## indium gallium zinc oxide in R3m, point defect Hf_Zn, ordered model, charge +2, no free-carrier scattering, averaged over directions
r2SCAN + T-matrix and Boltzmann transport results
remark: this method missed its lab check on dopants that give free carriers; the defect's scattering is probably a little low; the real, disordered material conducts heat much less well
defect concentration at which κ_latt(300 K) is 10% below its defect-free value: 3.3e+19 cm^-3
defect concentration at which κ_latt(300 K) is 50% below its defect-free value: 6.6e+20 cm^-3

## wurtzite AlN in P63mc, Mn on Al's site, neutral, 4 unpaired electrons
HSE06 hybrid DFT results
d(Mn–N) to the closest N atom: 1.91 Å
Mn–N stretching force constant for the nearest N atom: 9.5 eV/Å²
Mn–N distance (2nd to 4th nearest N atoms): 1.98 Å
radial force constant kr between Mn and each of the 2nd to 4th closest neighbouring N atoms: 6.1 eV/Å²

## amorphous indium gallium zinc oxide with an atomic ratio of In:Ga:Zn = 3:1:1, O atom (bonded to 2 In and 1 Ga; 3.91 Å from the defect) at an O vacancy holding one H (charge -1; as H on metal; the missing O was bonded to 2 In and 1 Zn; nearest metals Ga at 1.1 Å, Zn at 1.8 Å, Zn at 2.0 Å, In at 3.3 Å and Zn at 3.4 Å)
r2SCAN meta-GGA results
remark: such values missed their lab check; a learned potential made the glass; it may ionize in a larger cell; metals trap two of the electrons, and in HSE06 such forms are almost never as stable as charge +1
¹⁷O QCC (C_Q): 5.46 MHz
EFG tensor asymmetry: 0.12

## amorphous porous organosilicate (SiCOH) with a 2:3 molar ratio of methyl groups to silicon (Si27C18O45H54 structural model), one CH4 molecule, at one cell's bottleneck, centred 2.71 Å from the nearest atom of the undisturbed glass, closest contact H to H 2.41 Å
transition-state theory on r2SCAN+rVV10 results
remark: not checked against measurements; the glass is a bond-switching model; the gas only turns or shifts at the saddle; one of the path's saddles is unconfirmed, so the barrier may be too low; a lower path may be missing; uncertain by an order of magnitude or more; a real film may be far more permeable
log₁₀ gas permeability in mol·m/(m²·s·Pa), that cell, dilute limit, 25 °C: -12.0
log₁₀ gas permeability in mol·m/(m²·s·Pa), that cell, dilute limit, 200 °C: -12.3
log₁₀ gas permeability in mol·m/(m²·s·Pa), that cell, dilute limit, 400 °C: -12.3

## gas-phase reaction GeH3(nPr) → GeH3 + nPr
CCSD(T)//PBE0-D3(BJ) results
bond dissociation enthalpy (BDE) at 298 K: 316.8 kJ mol⁻¹

## bare Mo(110) versus amorphous Si3N4 with 4.3 NH2 and 4.3 NH per nm², initial uptake of tricarbonyl(cycloheptatriene)molybdenum after the inhibitor pyridine (100 Pa; a full layer wherever it stays), precursor at 10 Pa
transition-state theory on r2SCAN+rVV10 (no better than guessing on published processes) results
remark: this method missed its lab check on sticking probabilities; first steps on ideal surfaces, not a film's selectivity; one patch of a glass that a learned potential made; the slab has a lower form; this approach missed its lab check on selectivity; uptake on Mo(110) is rough
log10 of the uptake rate ratio of Mo(110) to Si3N4 at 150 °C: -22.2
log10 of the uptake rate ratio of Mo(110) to Si3N4 at 250 °C: -18.3
log10 of the uptake rate ratio of Mo(110) to Si3N4 at 350 °C: -15.6

## gaseous CoF(NH2), name: amidofluorocobalt
CCSD(T)//ωB97X-D3(BJ) results
remark: not checked against measurements; a ground state's spin is unsure
adiabatic ionisation energy: 9.32 eV

## Al-terminated D513 Pd2Al3(0001) with a flat, clean surface, cut with its top layer 1.02 Å above the next (Pd) layer, primitive surface cell
r2SCAN meta-GGA results
remark: not checked against measurements
probability of electron reflection into another band: 0.12

## amorphous SiO2 with 4.1 F per nm², C atom (in C2H6Al; bonded to 3 H and Al; one of 2 alike) of reacted AlMe3 (split into C2H6Al (on F and O) and CH3 (on Si)), coverage 0.69 per nm²
r2SCAN+rVV10 results
remark: one small patch, and a learned potential made the glass; the surface is metastable, as it has a lower form; other products may be lower
C-H bond distance: 1.09 Å
C-Al bond distance: 1.94 Å
height along the surface normal, measured from the adsorbate-free slab's topmost heavy atom: 2.3 Å

## ionizing collision of an electron with a free ZrCl3 molecule producing ZrCl2 + Cl⁺ + 2e
ωB97M-V//ωB97X-D3(BJ) results
remark: not checked against measurements
reaction threshold energy from thermochemistry at 0 K: 18.26 eV

## zinc-blende gallium phosphide, point defect Zn_Ga, charge -1, no free-carrier scattering, 1e20 defects/cm³
HSE06 (partly with r2SCAN force constants) + T-matrix and Boltzmann transport results
remark: the same calculation in r2SCAN missed its lab check on dopants that give free carriers; the defect's scattering is probably a little low
phonon thermal conductivity at 300 K with defect-induced force-constant changes but no mass difference: 91.6 W m⁻¹ K⁻¹

## SnO2 (P42/mnm) at a substitutional Mo doping level of 8.6×10²⁰/cm³ (3.12% of Sn positions), periodic array of neutral dopants, at the undoped r2SCAN lattice, no spin-orbit coupling
TASK on r2SCAN geometries results
remark: not checked against measurements; one dopant per cell can't show mixed charge states
number of mobile carriers per dopant in the bands of the host: 0.00

## N2H4 on Br-precovered Mo(110) (6.2 Br/nm²), 1.12 nm² cell
r2SCAN+rVV10//rev-vdW-DF2 results
remark: the same calculation in rev-vdW-DF2 missed its lab check on clean surfaces
E_ads (negative if bound): -1.63 eV
E_ads − E_ads(clean surface), positive if weaker: 0.25 eV

## Si(100)-(2×1), with one Cl on each dimer atom, etch step (*Si)2(*SiCl)SiCl + HF(g) → (*Si)2(*SiCl)SiF + HCl(g) (HF replacing Cl), 1.18 nm² cell
rev-vdW-DF2//r2SCAN+rVV10 results
remark: r2SCAN+rVV10 missed its lab check on barriers
intrinsic activation barrier (referenced to the adsorbed reactants): 0.94 eV
transition state energy ETS referenced to the free reactants: 0.81 eV
reverse barrier from the adsorbed products: 1.09 eV

## an adlayer of (CH3)3CN on Si-terminated NbSi2(10-12), 2.05 nm² cell
rev-vdW-DF2 results
remark: not checked against measurements; the surface itself rearranges; may be far too high, as forms that rebuild the surface were set aside
average formation energy ΔE_form per adsorbed species at 4.4 adsorbates/nm², with gaseous CH4, NH3 and H2 as references: 2.61 eV
average formation energy ΔE_form per adsorbed species at 4.9 adsorbates/nm², with gaseous CH4, NH3 and H2 as references: 3.13 eV

## one added water molecule (whole or as two hydroxyls) in amorphous Ga-Zn oxide (Ga:Zn = 5:1), at a site beside a void where it rests at charge 0 as two hydroxyls, with O bonded to Ga at 1.93 Å, Ga at 2.10 Å, and O bonded to Ga at 1.90 Å, Ga at 1.97 Å
HSE06 (relaxed in HSE06) results
remark: a learned potential made the glass; not checked against measurements, and a related check on crystals missed; one site in one model
energy of the hydroxyl pair with respect to the undissociated molecule: -0.03 eV